Simulation summary

Task: estimate the AM05 result for a (001) surface slab of Ge1 Pt2 Si1 (about 7 Å thick (on the ordered crystal's own axes), with V for the outermost Ge).
Answer: D(E) averaged from about 0.2 eV below to about 0.2 eV above EF 0.647 states/eV per atom, spin polarization near the Fermi level 35.31 % and highest spin magnetic moment among all atomic sites 2.285 μB

Task: estimate the r²SCAN+D3(BJ) result for platinum telluride (PtTe) in No. 166.
Answer: D(E) averaged from about 0.2 eV below to about 0.2 eV above EF 0.440 states/eV per atom and mean Fermi velocity ⟨vF⟩ 8.418 10⁵ m/s

Q: What does PBE give for the (001) surface of delta-TiN (17.0 Å film)?
A: The D(E) averaged from about 0.2 eV below to about 0.2 eV above EF is 0.431 states/eV per atom.

Task: estimate the r2SCAN result for a (010) surface slab of titanium platinum silicide (TiPtSi₂) (about 9 Å thick (on the ordered crystal's own axes), with Al for the outermost Si).
Answer: D(E) averaged from about 0.2 eV below to about 0.2 eV above EF 0.553 states/eV per atom